DFT results

At the BEEF-vdW level, Ba3Cu4Sb4 [C2/m] (at a pressure of 2 GPa) shows a density of electronic states g(E) within roughly 0.4 eV on either side of the Fermi level of 0.241 states/eV per atom.
At the optPBE-vdW level, HfMo2Si4Zr3 [Amm2] shows a density of electronic states g(E) within roughly 0.4 eV on either side of the Fermi level of 0.405 states/eV per atom.
According to DFT-LDA, Fe3Ni8Ru [C2/m] has a density of electronic states g(E) within roughly 0.4 eV on either side of the Fermi level of 1.182 states/eV per atom, a near-E_F spin polarization of -27.77 % and a largest single-site spin moment (m_max) of 2.638 μ_B.
According to r2SCAN meta-GGA, Pd6Te5S [R32] has a density of electronic states g(E) within roughly 0.4 eV on either side of the Fermi level of 0.521 states/eV per atom.
At the HISS level, Au5Mo [P2/m] (+0.8% (001) biaxial strain) shows a density of electronic states g(E) within roughly 0.4 eV on either side of the Fermi level of 0.279 states/eV per atom and a largest single-site spin moment (m_max) of 2.992 μ_B.
At the r2SCAN meta-GGA level, HfVO4 [P-421m] (on the lattice of HfNbO4) shows a density of electronic states g(E) within roughly 0.4 eV on either side of the Fermi level of 0.200 states/eV per atom, a near-E_F spin polarization of 99.98 % and a largest single-site spin moment (m_max) of 1.071 μ_B.
At the r2SCAN+D3(BJ) level, As2B7InP6 [P3m1] (-0.8% (0001) biaxial strain) shows a density of electronic states g(E) within roughly 0.4 eV on either side of the Fermi level of 0.101 states/eV per atom, a strain-induced change in total energy of 2.289 meV per atom and an avg. in-plane stress (+ = tension) of -3.199 GPa.
According to r2SCAN meta-GGA, AgPd2Sn [Pmmm] has a density of electronic states g(E) within roughly 0.4 eV on either side of the Fermi level of 0.463 states/eV per atom.
At the HSE12 level, Fe6In2Pb3Sn [Imm2] (at a pressure of 3 GPa) (remark: not the ground state) shows a density of electronic states g(E) within roughly 0.4 eV on either side of the Fermi level of 0.299 states/eV per atom, a near-E_F spin polarization of -12.14 % and a largest single-site spin moment (m_max) of 3.019 μ_B.
According to r2SCAN meta-GGA, CoCu3Ni4O8 [R-3m] has a density of electronic states g(E) within roughly 0.4 eV on either side of the Fermi level of 0.641 states/eV per atom, a near-E_F spin polarization of -38.27 % and a largest single-site spin moment (m_max) of 1.084 μ_B.
According to TPSS, CoIn2O6Sr2 [C2/m] has a density of electronic states g(E) within roughly 0.4 eV on either side of the Fermi level of 0.212 states/eV per atom, a near-E_F spin polarization of -73.94 % and a largest single-site spin moment (m_max) of 2.566 μ_B.
At the rev-vdW-DF2 level, PPd2Te3 [P-3m1] shows a density of electronic states g(E) within roughly 0.4 eV on either side of the Fermi level of 0.391 states/eV per atom.
According to r2SCAN-L, AlPu3 [P4mm] has a density of electronic states g(E) within roughly 0.4 eV on either side of the Fermi level of 1.679 states/eV per atom and a largest single-site spin moment (m_max) of 4.103 μ_B.
According to HSE06 hybrid DFT, Au3GeS4 [Pmn21] has a density of electronic states g(E) within roughly 0.4 eV on either side of the Fermi level of 0.384 states/eV per atom.
According to r2SCAN meta-GGA, CrNi2Rh [F222] (-1.2% (001) biaxial strain) (remark: doubtful) has a density of electronic states g(E) within roughly 0.4 eV on either side of the Fermi level of 1.126 states/eV per atom, a largest single-site spin moment (m_max) of 2.678 μ_B and an avg. in-plane stress (+ = tension) of -3.793 GPa.
At the HSE03 level, In12C2P3N [P1] (+1.2% biaxial strain in the (001) plane) shows a density of electronic states g(E) within roughly 0.4 eV on either side of the Fermi level of 0.232 states/eV per atom.